Calculated properties

1. tBuCOOH adsorbed on Si0.5Ge0.5(100)-(2×1), with one H on each dimer atom, coverage 0.82 per nm², reacted: C5H11O2 (with H from the surface, on Si): r2SCAN+rVV10 (remark: not checked against measurements; one random arrangement of the alloy; other products may be lower) reactive adsorption energy from the gas (negative if exothermic) -1.26 eV
2. HCl adsorbed on the clean α-Al2O3(1-102) surface, coverage 0.82 per nm², reacted: split into Cl (on Al) and H (on O), 1 Cl-H bond opened: r2SCAN+rVV10 (remark: not checked against measurements; other products may be lower) reactive adsorption energy from the gas (negative if exothermic) -2.04 eV
3. H2S on clean Ta(110), coverage 0.81 per nm², reacted: split into S (on Ta) and 2 × H (on Ta), 2 S-H bonds opened: rev-vdW-DF2 (remark: the same calculation in r2SCAN+rVV10 missed its lab check; other products may be lower) reactive adsorption energy from the gas (negative if exothermic) -5.45 eV
4. AlMe2(OiPr) adsorbed on β-Si3N4(0001) with 6.0 F and 6.0 NH per nm², coverage 0.67 per nm², reacted: split into AlC4H10OF (with F from the surface, on F) and CH3 (on Si), 1 Al-C bond opened: rev-vdW-DF2//r2SCAN+rVV10 (remark: not checked against measurements; counts from the monomer, though the vapour can be largely dimers; other products may be lower) reactive adsorption energy from the gas (negative if exothermic) -1.21 eV
5. PH3 on clean Rh(111), coverage 1.01 per nm², reacted: split into PH (on Rh) and 2 × H (on Rh), 2 P-H bonds opened: RPBE (remark: the same calculation in r2SCAN+rVV10 missed its lab check; other products may be lower) reactive adsorption energy from the gas (negative if exothermic) -2.49 eV
6. NF3 on clean Pt(111), coverage 0.94 per nm², reacted: split into NF (on Pt) and 2 × F (on Pt), 2 F-N bonds opened: vdW-DF2 (remark: the same calculation in r2SCAN+rVV10 missed its lab check; other products may be lower) reactive adsorption energy from the gas (negative if exothermic) -2.00 eV
7. dicobalt hexacarbonyl tert-butylacetylene adsorbed on Ru(0001), with a quarter layer of O in hcp hollows (2×2), coverage 0.57 per nm², reacted: split into Co2C12H9O6 (on O and Ru) and H (on Ru), 1 C-H bond opened: r2SCAN+rVV10 (remark: not checked against measurements; other products may be lower) reactive adsorption energy from the gas (negative if exothermic) -4.83 eV
8. hexafluorobutadiene adsorbed on bare β-Ga2O3(010), coverage 0.73 per nm², reacted: split into F (on Ga) and C4F5 (on Ga and O), 1 C-F bond opened: ωB97M-V//r2SCAN+rVV10 (remark: not checked against measurements; the surface is metastable, as it has a lower form; other products may be lower) reactive adsorption energy from the gas (negative if exothermic) -3.93 eV
9. CoCp(CO)2 adsorbed on Si(100)-(2×1), with one F on each dimer atom, coverage 0.85 per nm², reacted: 1 of its O on 1 Si, 1 of its C on 1 Si, inserted into a surface bond, and in the surface 1 Si-Si bond opened: ωB97M-V//r2SCAN+rVV10 (remark: not checked against measurements; other products may be lower) reactive adsorption energy from the gas (negative if exothermic) -0.51 eV
10. adsorbed Mo(C6H6)2 on clean RuO2(110), coverage 0.85 per nm², reacted: split into MoC6H6 (on O and Ru) and C6H6 (unbound), 6 Mo-C bonds opened: vdW-DF2 (remark: the same calculation in r2SCAN+rVV10 missed its lab check; other products may be lower) reactive adsorption energy from the gas (negative if exothermic) -4.09 eV
11. atomic H adsorbed on Ge(110), with one H on each top Ge atom, coverage 0.74 per nm², reacted: H2 (with H from the surface, unbound): r2SCAN+rVV10 (remark: not checked against measurements; other products may be lower) reactive adsorption energy from the gas (negative if exothermic) -1.53 eV
12. SiF4/anatase-TiO2(101), clean surface, coverage 0.86 per nm², reacted: split into SiF3 (on O and Ti) and F (on Ti), 1 Si-F bond opened: rev-vdW-DF2//r2SCAN+rVV10 (remark: not checked against measurements; other products may be lower) reactive adsorption energy from the gas (negative if exothermic) -0.99 eV
13. atomic O adsorbed on α-cristobalite SiO2(101) with 4.9 OCH3 per nm², coverage 0.61 per nm², reacted: OH (with H from the surface, on C): rev-vdW-DF2//r2SCAN+rVV10 (remark: not checked against measurements) reactive adsorption energy from the gas (negative if exothermic) -5.09 eV, reactive adsorption energy (against half a free O2 molecule) -2.01 eV
14. H2O2 on TiN(111) with θ(O) = 1 ML in the next N lattice positions and θ(H) = 1/3 ML on top of the O, coverage 1.08 per nm², reacted: split into 2 × OH (on Ti), 1 O-O bond opened: r2SCAN+rVV10 (remark: not checked against measurements; an idealized termination; other products may be lower) reactive adsorption energy from the gas (negative if exothermic) -5.00 eV
15. ZnEt2 adsorbed on bare wurtzite ZnO(10-10), coverage 0.54 per nm², reacted: split into ZnC2H5 (on O) and C2H5 (on Zn), 1 Zn-C bond opened: rev-vdW-DF2//r2SCAN+rVV10 (remark: not checked against measurements; other products may be lower) reactive adsorption energy from the gas (negative if exothermic) -1.47 eV
16. SiH2Cl2 on clean Pd(111), coverage 0.95 per nm², reacted: split into SiCl2 (on Pd) and 2 × H (on Pd), 2 Si-H bonds opened: vdW-DF2 (remark: the same calculation in r2SCAN+rVV10 missed its lab check) reactive adsorption energy from the gas (negative if exothermic) -1.73 eV